First-principles data

[RPBE ΔSCF on r2SCAN+rVV10 geometries] bare RuAl(110), surface Ru atom (bonded to H, 6 Al and 4 Ru; level with the adsorbate-free surface's top heavy atom) beside reacted HCOOH (split into CHO2 (on Al and Ru) and H (on Ru)), coverage 1.00 per nm² (remark: its lab check passed, but had no case like this; other products may be lower): Ru 3d5/2 core-level shift with respect to the substrate line = -0.07 eV